At the DFT (r2SCAN) level, the Ta2Co3Al(11-22) surface [P6_3/mmc] shows a workfunction of 4.46 eV.